Calculated properties

Within DFT (LDA), (Mg, Si)-codoped w-GaN with Mg on 16.7% and Si on 16.7% of cation sites ((0001) film, -2% epitaxial strain, one Ga32Mg8Si8N48 SQS supercell) (remark: not checked against measurements) is found to have a cell length a of 3.080 Å and a lattice constant c of 5.150 Å.